Simulation summary

According to DFT (r2SCAN), CNV₂ (Amm2) has a density ρ of 5.595 g/cm³, a ⟨d_NN⟩ of 1.942 Å, a lattice parameter a of 5.412 Å, a unit-cell parameter b of 8.552 Å, a unit cell dimension c of 4.920 Å and a mean radius of the first coordination shell around the vanadium site of 2.015 Å. According to DFT (r2SCAN), BaWSe4 (I41/a) has a density ρ of 5.386 g/cm³, a ⟨d_NN⟩ of 2.493 Å, a lattice parameter a of 6.778 Å, a unit cell dimension c of 17.10 Å and a mean radius of the first coordination shell around the selenium site of 2.318 Å. According to DFT (r2SCAN), Ga₇N₃P₄ (R3m) has a density ρ of 4.759 g/cm³, a ⟨d_NN⟩ of 2.104 Å, a lattice parameter a of 3.577 Å, a unit cell dimension c of 61.78 Å and a mean bond length between the N site and its 4 nearest neighbours of 2.091 Å. According to DFT (r2SCAN), Ta₃Ru intermetallic (Immm) has a density ρ of 15.94 g/cm³, a ⟨d_NN⟩ of 2.769 Å, a lattice parameter a of 3.197 Å, a unit-cell parameter b of 4.538 Å, a unit cell dimension c of 9.244 Å and a mean radius of the first coordination shell around the tantalum site of 2.948 Å. At the DFT (PBEsol) level, Ag₃Au₃F₂H₄ (Cm) shows a density ρ of 9.976 g/cm³, a ⟨d_NN⟩ of 1.806 Å, a lattice parameter a of 5.708 Å, a unit-cell parameter b of 10.34 Å, a unit cell dimension c of 5.693 Å and a conventional unit cell angle β of 108.6 °. According to DFT (r2SCAN), Ca6Mg2N (Fm-3m) has a density ρ of 1.823 g/cm³, a ⟨d_NN⟩ of 2.709 Å, a lattice parameter a of 10.34 Å and a mean bond length between the N site and its 6 nearest neighbours of 2.438 Å. At the hybrid DFT (HSE06) level, NaLiV2S4 (P-3m1) shows a density ρ of 3.588 g/cm³, a ⟨d_NN⟩ of 2.432 Å, a lattice parameter a of 3.235 Å, a unit cell dimension c of 13.28 Å and a mean bond length between the V site and its 6 nearest neighbours of 2.359 Å. According to DFT (r2SCAN), the zirconium aluminum germanide ZrAl₂Ge (I4/mmm) has a density ρ of 5.228 g/cm³, a ⟨d_NN⟩ of 2.748 Å, a lattice parameter a of 3.887 Å, a unit cell dimension c of 9.159 Å and a mean bond length between the Al site and its 12 nearest neighbours of 2.918 Å. At the DFT (r2SCAN) level, cubic BaMoO₃ ((001) biaxial strain, ε = +1.2%) shows a density ρ of 6.992 g/cm³, a ⟨d_NN⟩ of 2.189 Å, a minimum distance from O to its nearest neighbors of 1.999 Å, a longest O bond length in the first coordination shell of 2.044 Å and an out-of-plane strain normal to (001) of -0.991 %. When unstrained BaMoO3 (cubic perovskite, Pm-3m) is measured, the density is 7.08 g/cm³ (theoretical density). According to DFT (r2SCAN), the lead tin sulfide PbSn₄S₅ (R3̄m) has a density ρ of 5.610 g/cm³, a ⟨d_NN⟩ of 2.913 Å, a lattice parameter a of 4.131 Å, a unit cell dimension c of 50.61 Å and a mean bond length between the S site and its 6 nearest neighbours of 2.922 Å. In the lab, PbSn4S5 (montesite) shows a density of 5.66 g/cm³ (natural, massive; species status uncertain). At the DFT (r2SCAN) level, HgCdSe2 (Pmc21) shows a density ρ of 6.691 g/cm³, a ⟨d_NN⟩ of 2.660 Å, a lattice parameter a of 4.359 Å, a unit-cell parameter b of 7.533 Å, a unit cell dimension c of 7.119 Å and a mean bond length between the Hg site and its 4 nearest neighbours of 2.678 Å. According to DFT (r2SCAN), Sc₂ZrCu₃ intermetallic (P4/mmm) has a density ρ of 6.034 g/cm³, a ⟨d_NN⟩ of 2.803 Å, a lattice parameter a of 3.215 Å, a unit cell dimension c of 9.900 Å and a mean radius of the first coordination shell around the copper site of 2.956 Å.